Simulation summary

compound	symmetry	case	functional	remark	result
LaNiO3	R-3c	-	PBEsol+DMFT	-	largest screened d-shell local moment in the paramagnetic phase 0.572 μ_B; maximum instantaneous local moment of a d shell 1.355 μ_B
TiFe2Ir	F-43m	neutral missing Fe atom (next to 4 Fe and 4 Ti), simulation box of 32 atoms	PBEsol+DMFT	-	largest screened d-shell local moment in the paramagnetic phase 2.578 μ_B; maximum instantaneous local moment of a d shell 2.799 μ_B
IrCo2Ni2Al5	P4mm	(110) surface, 6.1 Å thick	PBEsol+DMFT	-	largest screened d-shell local moment in the paramagnetic phase 0.323 μ_B; maximum instantaneous local moment of a d shell 1.406 μ_B; quasiparticle mass enhancement 1/Z 1.373
K3Mn2O8	R-3m	neutral missing K atom (6-fold site), simulation box of 26 atoms	PBEsol+DMFT	-	largest screened d-shell local moment in the paramagnetic phase 0.530 μ_B; maximum instantaneous local moment of a d shell 1.802 μ_B
TiTaRu2Al4	P4mm	-	PBEsol+DMFT	-	largest screened d-shell local moment in the paramagnetic phase 0.147 μ_B; maximum instantaneous local moment of a d shell 1.589 μ_B; quasiparticle mass enhancement 1/Z 1.081
NbMnAs	P-62m	(10-10) surface, 5.6 Å thick	PBEsol+DMFT	not the ground state	largest screened d-shell local moment in the paramagnetic phase 3.122 μ_B; maximum instantaneous local moment of a d shell 3.363 μ_B
FeCo4Ga3	P4/mmm	-	PBEsol+DMFT	-	largest screened d-shell local moment in the paramagnetic phase 2.557 μ_B; maximum instantaneous local moment of a d shell 2.771 μ_B
Ti3N	P6322	-	PBEsol+DMFT	-	largest screened d-shell local moment in the paramagnetic phase 0.104 μ_B; maximum instantaneous local moment of a d shell 1.597 μ_B
TaIrCoAl	R3m	-	PBEsol+DMFT	-	largest screened d-shell local moment in the paramagnetic phase 1.601 μ_B; maximum instantaneous local moment of a d shell 1.886 μ_B
dimolybdenum nitride	Pmmn	neutral missing N atom, simulation box of 24 atoms	PBEsol+DMFT	-	largest screened d-shell local moment in the paramagnetic phase 0.106 μ_B; maximum instantaneous local moment of a d shell 1.772 μ_B
Fe2Pt	Fd-3m	neutral Fe antisite on the Pt site, simulation box of 24 atoms	PBEsol+DMFT	-	largest screened d-shell local moment in the paramagnetic phase 2.652 μ_B; maximum instantaneous local moment of a d shell 2.855 μ_B
stannite CuMn2InSe4	-	Ag at the Mn position, 1-in-8 replacement	PBEsol+DMFT	-	largest screened d-shell local moment in the paramagnetic phase 4.783 μ_B; maximum instantaneous local moment of a d shell 4.806 μ_B
Mn2CoSn3	Cmmm	-	PBEsol+DMFT	-	largest screened d-shell local moment in the paramagnetic phase 2.420 μ_B; maximum instantaneous local moment of a d shell 2.869 μ_B
ScAl2Si2	P-3m1	Mn at the Sc position, Mn doping level: 7.14%	PBEsol+DMFT	-	largest screened d-shell local moment in the paramagnetic phase 3.686 μ_B; maximum instantaneous local moment of a d shell 3.801 μ_B
FePt4	I4/m	(100) surface, 9.2 Å thick	PBEsol+DMFT	-	largest screened d-shell local moment in the paramagnetic phase 2.983 μ_B; maximum instantaneous local moment of a d shell 3.103 μ_B
ScPdSi	Pnma	(001) surface, 3.7 Å film	PBEsol+DMFT	-	largest screened d-shell local moment in the paramagnetic phase 0.022 μ_B; maximum instantaneous local moment of a d shell 0.739 μ_B; quasiparticle mass enhancement 1/Z 1.008
Pd3NiSb8	R-3	neutral Sb antisite on the Pd site, simulation box of 24 atoms	PBEsol+DMFT	-	largest screened d-shell local moment in the paramagnetic phase 0.046 μ_B; maximum instantaneous local moment of a d shell 0.981 μ_B
manganese mononitride	Fm-3m	Se at the N position, 1-in-16 replacement	PBEsol+DMFT	not the ground state	largest screened d-shell local moment in the paramagnetic phase 3.490 μ_B; maximum instantaneous local moment of a d shell 3.707 μ_B
HfRhPdSn	F-43m	neutral missing Sn atom, simulation box of 32 atoms	PBEsol+DMFT	-	largest screened d-shell local moment in the paramagnetic phase 0.069 μ_B; maximum instantaneous local moment of a d shell 1.181 μ_B
CoPd3	P4/mmm	Zn at the Pd position (next to 12 Pd), 1-in-24 replacement	PBEsol+DMFT	-	largest screened d-shell local moment in the paramagnetic phase 1.869 μ_B; maximum instantaneous local moment of a d shell 2.002 μ_B
ScRhGaAl4	P4/mmm	Zn at the Al position, 1-in-16 replacement	PBEsol+DMFT	-	largest screened d-shell local moment in the paramagnetic phase 0.024 μ_B; maximum instantaneous local moment of a d shell 1.085 μ_B
NiPt	P3m1	-	PBEsol+DMFT	-	largest screened d-shell local moment in the paramagnetic phase 0.479 μ_B; maximum instantaneous local moment of a d shell 1.064 μ_B; quasiparticle mass enhancement 1/Z 2.082
MnCoS2	P-4m2	two-dimensional crystal, 2-layer slab	PBEsol+DMFT	-	largest screened d-shell local moment in the paramagnetic phase 0.784 μ_B; maximum instantaneous local moment of a d shell 2.171 μ_B; quasiparticle mass enhancement 1/Z 1.745
L10 iron platinum	-	Zn at the Fe position, Zn doping level: 25%	PBEsol+DMFT	-	largest screened d-shell local moment in the paramagnetic phase 2.721 μ_B; maximum instantaneous local moment of a d shell 2.903 μ_B